First-principles data

When a surface Ru atom (bonded to 9 Ru, and to Xe of the adsorbate; level with the adsorbate-free surface's top heavy atom) beside reacted XeF2 (split into Xe (on Ru) and 2 × F (on Ru)) on uncovered (0001) face of ruthenium (surface coverage 0.99 nm⁻²) is calculated with r2SCAN+rVV10 (remark: other products may be lower), the shortest bond length Ru-Ru is 2.58 Å, the longest bond length Ru-Ru is 2.74 Å and the bond length Ru-Xe (to the adsorbate) is 2.93 Å.